DFT results

Q: What does B2GP-PLYP-D3(BJ)//ωB97X-D3(BJ) give for gaseous IrO2I2 (name: diiododioxoiridium) (remark: not checked against measurements; the double hybrid and the other functionals disagree; spin-contaminated)?
A: The vertical IP is 8.08 eV.

Task: estimate the CCSD(T)//ωB97X-D3(BJ) result for gaseous TaCl(NH2) (name: amidochlorotantalum) (remark: not checked against measurements; a ground state's spin is unsure).
Answer: vertical IP 7.36 eV, adiabatic IE 7.22 eV, E(neutral) − E(anion) with both at the neutral equilibrium geometry 0.81 eV, EA_adiab 0.97 eV and VDE of the anion 1.26 eV